Computed values

Within SOGGA, the (0001) facet of Mo2Cr intermetallic (space group P-3m1) (10.6 Å thick) is found to have a work function of 3.9 eV.
Within DFT-PBEsol, the (10-10) facet of hafnium platinum germanide HfPtGe (space group P-62m) (17.4 Å thick) is found to have a work function of 3.7 eV.